DFT results

Ni monomer on bare GaN(10-10) | transition-state theory on r2SCAN+rVV10 (remark: this method missed its lab check on barriers; assumes that the spin changes freely along the path; functionals disagree on its spin) | rate per path of hopping in the second easiest direction (25 °C): 5e-11 s⁻¹ | rate per path of hopping in the second easiest direction (100 °C): 2.1e-06 s⁻¹ | rate per path of hopping in the second easiest direction (250 °C): 0.39 s⁻¹ | rate per path of hopping in the second easiest direction (400 °C): 320 s⁻¹